Calculated properties

HSE06 gives substitutional nitrogen (N_O) with additional fluorine near the a-HfO₂/a-In₂O₃ heterointerface (0.6 Å into the a-In₂O₃ from interface 1) (remark: one site in one model; the defect moves or rebonds away from this site; its depth differs with its charge) a net spin moment (charge state +3) of 1 μB and a largest Hirshfeld spin of one atom, on N (charge state +3) of 0.60 μB. HSE06 gives N on O's site with added H near the interface of amorphous Al2O3 on β-Ga2O3(-201) (interface 1, 3.3 Å deep in β-Ga₂O₃) (remark: one site in one model; not checked against measurements) a passivation reaction energy (negative if exothermic) exchanging atoms with H2 molecules (Fermi level at mid-gap of β-Ga2O3) of -2.26 eV. DD-PBE0 on HSE06 geometries predicts that the aluminum–aluminum complex (AlZr–AlZr) in ordered Hf₀.₅Zr₀.₅O₂ (Pc) (polar orthorhombic phase, Hf and Zr in alternate (001) planes, charge -1, spin 1/2, about C1 symmetry, nucleus: Hf with 7 O at 2.06 to 2.33 Å, 3.48 Å from the atom with the most spin) (remark: this charge is never the stable one) has a net spin on the atom (in its Voronoi cell) of 0.000 electrons. harmonic transition-state theory on r²SCAN+rVV10//rev-vdW-DF2 gives the reaction HfNF* + H* → HfN* + HF* on Hf/N-terminated HfN(100) (remark: the same calculation in rev-vdW-DF2 missed its lab check on barriers; freeing the products takes more than this barrier; a lower minimum lies just before the saddle; only an estimate, as no saddle converged; a reactant or product has no intact minimum) a log10 of the forward rate constant in s⁻¹ (200 °C, per site at unit coverages) of -19.1, a log10 of the forward rate constant in s⁻¹ (300 °C, per site at unit coverages) of -13.4 and a log10 of the forward rate constant in s⁻¹ (400 °C, per site at unit coverages) of -9.4. r²SCAN+rVV10 gives the etch step (*C)2(*CH)CH + Cl(g) → (*C)2(*CH)C• + HCl(g) (Cl• taking H) on H-terminated diamond(100)-(2×1) with one H per dimer atom (in-plane supercell area: 1.01 nm2) (remark: not checked against measurements; without the halogen atom's spin-orbit coupling) a reaction energy (from the separated reactants to the separated products) of -0.03 eV. r²SCAN+rVV10 predicts that the reaction O-H* + GeBr4 → O-GeBr3* + HBr (first ligand exchange) on hydroxylated α-Al₂O₃(0001) surface bearing 15.3 bridging OH per nm² (computational cell spanning 1.37 nm^2) (remark: this method missed its lab check on barriers; a lower path may exist; the saddle covers only part of the step) has an activation barrier (from the adsorbed state) of 0.74 eV, a transition-state energy (relative to the separated reactants) of 0.19 eV and an overall barrier (largest rise from any state to a later one, desorption included) of 0.88 eV. PBEsol gives diffusion of the O interstitial or interstitialcy in bulk WC-type TaN (remark: not checked against measurements) a migration barrier of 3.60 eV. HSE06 on r²SCAN geometries predicts that a Zn atom (bonded to 4 O; 2.76 Å from the defect) at an O vacancy (charge +2; the missing O was bonded to 1 Ga and 3 Zn; nearest metals Zn at 2.0 Å, Zn at 2.5 Å, Zn at 2.8 Å, Zn at 2.8 Å and Ga at 3.0 Å) in amorphous In-Ga-Zn oxide (In:Ga:Zn = 1:3:6) (remark: such values missed their lab check; a learned potential made the glass; includes a lasting rearrangement of the glass) has a quadrupole coupling C_Q of ⁶⁷Zn of 25.1 MHz.